We ran LDA on Zr2TiLiO6 (space group I4/m, tetragonal) (remark: doubtful: it includes the strain energy of another functional's geometry) and found that its formation energy is -3.2 eV/atom.
When IrZrSb (space group P-62m, hexagonal) is calculated with PET-MAD-S 1.6 (machine-learned potential), the softest optical mode frequency at q = 0 (negative if unstable) is -56.63 cm⁻¹.
We ran PBEsol on monoclinic NbTe2 (space group C2/m) and found that its DOS within ~0.2 eV of E_F is 0.413 states/eV per atom.
We ran r2SCAN on In2AlAs2Sb (space group P-3m1) (-0.5% biaxial strain in the (0001) plane) and found that its lattice parameter a is 3.924 Å, its c-axis length is 10.30 Å, its D_calc is 6.385 g/cm³, its avg. NN distance r_NN is 2.785 Å, its minimum first-shell distance around Al is 2.673 Å and its longest Al–neighbour distance in the first coordination sphere is 2.673 Å.
We ran r²SCAN+rVV10 on CeCoSi (space group P4/nmm) (+1.5% uniaxial strain along [001]) and found that its DOS within ~0.2 eV of E_F is 0.984 states/eV per atom, its degree of spin polarisation around E_F is 82.18 % and its largest atomic spin magnetic moment is 0.703 μB.
When unstrained Si (Fd-3m) is measured, the hole mass is 0.56 m_e (single value). We ran mBJ on hexagonal diamond Si (space group P63/mmc) (+2.25% shear strain between [0001] and [1-100]) and found that its directionally averaged hole effective mass (harmonic mean) is 0.303 mₑ.
We ran optB88-vdW on HfIrSi5 (space group P4/mmm) (remark: doubtful: it includes the strain energy of another functional's geometry) and found that its formation energy is 0.1 eV/atom.
When SbAlPAs (space group Cm, monoclinic) is calculated with MACE-MPA-0 (machine-learned potential), the softest optical mode frequency at q = 0 (negative if unstable) is 17.76 cm⁻¹.
We ran LDA (VWN) on HfTiAsP (space group P63mc) and found that its DOS within ~0.2 eV of E_F is 0.313 states/eV per atom.
We ran r²SCAN-L on Pt4Co (space group I4/mmm, tetragonal) (spins ferromagnetic) (remark: doubtful: it includes the strain energy of another functional's geometry) and found that its formation energy is 0.0 eV/atom.
We ran r2SCAN on MoWIr6Ge8 (space group R3) (at 8 GPa) and found that its lattice parameter a is 6.908 Å, its c-axis length is 17.06 Å, its D_calc is 14.23 g/cm³, its avg. NN distance r_NN is 2.446 Å, its minimum first-shell distance around Ir is 2.433 Å and its longest Ir–neighbour distance in the first coordination sphere is 2.496 Å.
We ran r2SCAN on orthorhombic dichromium boride and found that its DOS within ~0.4 eV of E_F is 0.753 states/eV per atom.
When Ti5In2 (space group C2/m) is calculated with PBEsol, the formation energy is -0.2 eV/atom.
When AlGa2B2As5 (space group R3m, rhombohedral) is calculated with r2SCAN, the formation energy is -0.1 eV/atom.
When C10H6As4O4 (space group Fmmm, orthorhombic) is calculated with rVV10, the formation energy is -0.1 eV/atom.
We ran HSE06 on ZrHfSi2C4 (space group P3m1, trigonal) (remark: doubtful: it includes the strain energy of another functional's geometry) and found that its formation energy is -0.1 eV/atom.
In the lab, Te (A8, P3121) shows a shear modulus of 15.7 GPa. In the lab, Te (P3121) shows a Young's modulus of 41 GPa. In the lab, Te (hexagonal, P3121) shows a Poisson's ratio of 0.33. We ran LDA on tellurium (space group P4_1, tetragonal) and found that its Hill-averaged shear modulus G_H is 20.91 GPa, its Young's modulus (Voigt–Reuss–Hill average) is 48.63 GPa and its isotropic Poisson ratio (VRH) is 0.163.
We ran HSE06 on Mo2CdCaO8 (space group I-4, tetragonal) and found that its theoretical minimum direct energy gap is 4.208 eV and its median optical transition energy is 8.726 eV.
We ran PBEsol+DMFT on In2V2C (space group P6_3/mmc, hexagonal) and found that its max. long-lived d moment (PM state) is 0.202 μB, its maximum instantaneous local moment of a d shell is 1.821 μB and its quasiparticle mass enhancement is 1.243.
When CuKH3 (space group I4/mmm, tetragonal) is calculated with GW (G₀W₀@r²SCAN), the theoretical minimum direct energy gap is 1.139 eV.
When α-diplatinum silicide (+2% uniaxial strain along [110], other dimensions held) is calculated with LDA, the DOS within ~0.2 eV of E_F is 0.288 states/eV per atom and the average electron speed at the Fermi level is 9.391 10⁵ m/s.
We ran SevenNet-0 (machine-learned potential) on Ni3Pd3FeMn (space group C2/m, monoclinic) and found that its formation energy is -0.1 eV/atom.
When C8H8Fe2N8O4S2 (space group P-1) (at 0.5 GPa) is calculated with HSE06+D3(BJ) (remark: doubtful: the cell isn't fully relaxed), the theoretical minimum direct energy gap is 2.636 eV.
When NiCaF6 (space group R-3, rhombohedral) is calculated with PBEsol, the median optical transition energy is 4.865 eV.